Formula, Symmetry, Case, Method, Remark, Result
hexagonal HfB₂, "P6/mmm, no. 191", "V_Hf–N complex, N next to 2 B, including the vacancy's formation, N taken from N2 gas, removed Hf referred to the pure element", r²SCAN+rVV10 on rescaled r²SCAN geometries, not checked against measurements, solution energy without ZPE correction 7.39 eV; solution energy including r2SCAN zero-point energy 7.41 eV
atomic silicon adsorbed on the Si-terminated (101) surface of MoSi₂ in the C11b structure, -, "ideal cut, lowest-energy termination", DFT-PBEsol, not checked against measurements; this ideal face wouldn't be stable in equilibrium; may not be converged with the cell's size, ΔEf^eff vs. stoichiometric bulk at 300 °C -0.51 eV